Calculations on an isolated Sn adatom at the A-type step (square microfacet) of Co(0001) with r2SCAN+rVV10 (remark: this method missed its lab check on barriers) yield a terrace hopping barrier, upper terrace of 0.043 eV, a barrier to adatom hopping along the ascending step edge, on the lower terrace side of 0.199 eV, an activation energy for hopping down over the step edge, starting at the upper edge of 0.617 eV, an additional step-edge barrier for hopping down, taken as descent saddle energy minus terrace saddle energy of 0.558 eV, a step-descent barrier by exchange, from the upper step edge of 0.391 eV and an ES barrier for descent by exchange, E_saddle(step) − E_saddle(terrace) of 0.333 eV.
With r2SCAN+rVV10, we obtain for an isolated Rh adatom at the B-type step (triangular microfacet) on Au(111) (remark: this method missed its lab check on barriers; the adatom is metastable, as it's lower once it enters or rearranges the surface; functionals disagree on its spin) a terrace hopping barrier, upper terrace of 0.114 eV, a barrier to adatom hopping along the ascending step edge, on the lower terrace side of 0.490 eV, an activation energy for hopping down over the step edge, starting at the upper edge of 0.548 eV, an additional step-edge barrier for hopping down, taken as descent saddle energy minus terrace saddle energy of 0.375 eV, a step-descent barrier by exchange, from the upper step edge of 0.061 eV and an ES barrier for descent by exchange, E_saddle(step) − E_saddle(terrace) of -0.113 eV.
Calculations on a single Bi adatom at an A step (with a square microfacet) of Zn(0001) with r2SCAN+rVV10 (remark: this method missed its lab check on barriers) yield a terrace hopping barrier, upper terrace of 0.099 eV, a barrier to adatom hopping along the ascending step edge, on the lower terrace side of 0.489 eV, an activation energy for hopping down over the step edge, starting at the upper edge of 0.054 eV, an additional step-edge barrier for hopping down, taken as descent saddle energy minus terrace saddle energy of -0.045 eV, a step-descent barrier by exchange, from the upper step edge of 0.054 eV and an ES barrier for descent by exchange, E_saddle(step) − E_saddle(terrace) of -0.045 eV.
Calculations on an isolated Sb adatom at the A-type step (square microfacet) of Hf(0001) with r2SCAN+rVV10 (remark: this method missed its lab check on barriers; the program warned about an electronic state; the slab's magnetism may be an artefact) yield a terrace hopping barrier, upper terrace of 0.063 eV, a barrier to adatom hopping along the ascending step edge, on the lower terrace side of 0.285 eV, an additional step-edge barrier for hopping down, taken as descent saddle energy minus terrace saddle energy of 0.796 eV, a step-descent barrier by exchange, from the upper step edge of 0.413 eV and an ES barrier for descent by exchange, E_saddle(step) − E_saddle(terrace) of 0.341 eV.
With RPBE, we obtain for a single Bi adatom at an A step (with a square microfacet) of Ag(111) (remark: the same calculation in r2SCAN+rVV10 missed its lab check on barriers) a terrace hopping barrier, upper terrace of 0.054 eV, a barrier to adatom hopping along the ascending step edge, on the lower terrace side of 0.305 eV, an activation energy for hopping down over the step edge, starting at the upper edge of 0.563 eV, an additional step-edge barrier for hopping down, taken as descent saddle energy minus terrace saddle energy of 0.417 eV, a step-descent barrier by exchange, from the upper step edge of 0.069 eV and an ES barrier for descent by exchange, E_saddle(step) − E_saddle(terrace) of -0.077 eV.
With RPBE, we obtain for an isolated Ir adatom at the B-type step (triangular microfacet) on Zr(0001) (remark: the same calculation in r2SCAN+rVV10 missed its lab check on barriers; the program warned about an electronic state; the slab's magnetism may be an artefact) a terrace hopping barrier, upper terrace of 0.349 eV, a barrier to adatom hopping along the ascending step edge, on the lower terrace side of 0.115 eV, an activation energy for hopping down over the step edge, starting at the upper edge of 1.792 eV, an additional step-edge barrier for hopping down, taken as descent saddle energy minus terrace saddle energy of 1.366 eV, a step-descent barrier by exchange, from the upper step edge of 0.407 eV and an ES barrier for descent by exchange, E_saddle(step) − E_saddle(terrace) of -0.018 eV.
With RPBE, we obtain for an isolated Ir adatom at the A-type step (square microfacet) of Pt(111) (remark: the same calculation in r2SCAN+rVV10 missed its lab check on barriers; functionals disagree on its spin) a terrace hopping barrier, upper terrace of 0.223 eV, a barrier to adatom hopping along the ascending step edge, on the lower terrace side of 0.980 eV, an activation energy for hopping down over the step edge, starting at the upper edge of 0.539 eV, an additional step-edge barrier for hopping down, taken as descent saddle energy minus terrace saddle energy of -0.030 eV, a step-descent barrier by exchange, from the upper step edge of 0.107 eV and an ES barrier for descent by exchange, E_saddle(step) − E_saddle(terrace) of -0.462 eV.
Calculations on a single Mo adatom at a close-packed step on the V(110) surface with r2SCAN+rVV10 (remark: this method missed its lab check on barriers; the adatom is metastable, as it's lower once it enters or rearranges the surface) yield a terrace hopping barrier, upper terrace of 0.202 eV, an activation energy for hopping down over the step edge, starting at the upper edge of 1.901 eV, an additional step-edge barrier for hopping down, taken as descent saddle energy minus terrace saddle energy of 1.959 eV, a step-descent barrier by exchange, from the upper step edge of 0.155 eV and an ES barrier for descent by exchange, E_saddle(step) − E_saddle(terrace) of 0.213 eV.
With RPBE, we obtain for a single Zn adatom at a close-packed step of Rh(100) (remark: the same calculation in r2SCAN+rVV10 missed its lab check on barriers) a terrace hopping barrier, upper terrace of 0.519 eV, a barrier to adatom hopping along the ascending step edge, on the lower terrace side of 0.404 eV, an activation energy for hopping down over the step edge, starting at the upper edge of 0.659 eV, an additional step-edge barrier for hopping down, taken as descent saddle energy minus terrace saddle energy of 0.191 eV, a step-descent barrier by exchange, from the upper step edge of 1.240 eV and an ES barrier for descent by exchange, E_saddle(step) − E_saddle(terrace) of 0.772 eV.
With PBEsol, we obtain for an isolated Bi adatom at the B-type step (triangular microfacet) on Ti(0001) (remark: the same calculation in r2SCAN+rVV10 missed its lab check on barriers; the program warned about an electronic state) a terrace hopping barrier, upper terrace of 0.049 eV, an activation energy for hopping down over the step edge, starting at the upper edge of 0.928 eV, an additional step-edge barrier for hopping down, taken as descent saddle energy minus terrace saddle energy of 0.933 eV, a step-descent barrier by exchange, from the upper step edge of 0.023 eV and an ES barrier for descent by exchange, E_saddle(step) − E_saddle(terrace) of 0.028 eV.
With PBEsol, we obtain for an isolated Nb adatom at the A-type step (square microfacet) of Cu(111) (remark: the same calculation in r2SCAN+rVV10 missed its lab check on barriers; the adatom is metastable, as it's lower once it enters or rearranges the surface) a terrace hopping barrier, upper terrace of 0.048 eV, a barrier to adatom hopping along the ascending step edge, on the lower terrace side of 0.295 eV, an activation energy for hopping down over the step edge, starting at the upper edge of 1.063 eV, an additional step-edge barrier for hopping down, taken as descent saddle energy minus terrace saddle energy of 1.016 eV, a step-descent barrier by exchange, from the upper step edge of 0.123 eV and an ES barrier for descent by exchange, E_saddle(step) − E_saddle(terrace) of 0.075 eV.
Calculations on an isolated In adatom at the A-type step (square microfacet) of Os(0001) with PBEsol (remark: the same calculation in r2SCAN+rVV10 missed its lab check on barriers) yield a terrace hopping barrier, upper terrace of 0.060 eV, a barrier to adatom hopping along the ascending step edge, on the lower terrace side of 0.481 eV, an activation energy for hopping down over the step edge, starting at the upper edge of 0.006 eV and an additional step-edge barrier for hopping down, taken as descent saddle energy minus terrace saddle energy of 0.063 eV.
Calculations on an isolated Bi adatom at the B-type step (triangular microfacet) on Al(111) with PBEsol (remark: the same calculation in r2SCAN+rVV10 missed its lab check on barriers) yield a terrace hopping barrier, upper terrace of 0.154 eV, a barrier to adatom hopping along the ascending step edge, on the lower terrace side of 0.565 eV, an activation energy for hopping down over the step edge, starting at the upper edge of 0.394 eV and an additional step-edge barrier for hopping down, taken as descent saddle energy minus terrace saddle energy of 0.101 eV.
Calculations on an isolated Ag adatom at the A-type step (square microfacet) of Ni(111) with r2SCAN+rVV10 (remark: this method missed its lab check on barriers) yield a terrace hopping barrier, upper terrace of 0.057 eV, a barrier to adatom hopping along the ascending step edge, on the lower terrace side of 0.214 eV, an activation energy for hopping down over the step edge, starting at the upper edge of 0.455 eV, an additional step-edge barrier for hopping down, taken as descent saddle energy minus terrace saddle energy of 0.434 eV, a step-descent barrier by exchange, from the upper step edge of 0.767 eV and an ES barrier for descent by exchange, E_saddle(step) − E_saddle(terrace) of 0.746 eV.
Calculations on a single Ru adatom at a square-microfacet (A-type) step on Ru(0001) with Si occupying every third site along its edge with RPBE (remark: the same calculation in r2SCAN+rVV10 missed its lab check on barriers; functionals disagree on its spin; the added element's arrangement is assumed) yield a terrace hopping barrier, upper terrace of 0.665 eV, a barrier to adatom hopping along the ascending step edge, on the lower terrace side of 1.104 eV, an activation energy for hopping down over the step edge, starting at the upper edge of 0.686 eV, an additional step-edge barrier for hopping down, taken as descent saddle energy minus terrace saddle energy of 0.023 eV, a step-descent barrier by exchange, from the upper step edge of 0.385 eV and an ES barrier for descent by exchange, E_saddle(step) − E_saddle(terrace) of -0.278 eV.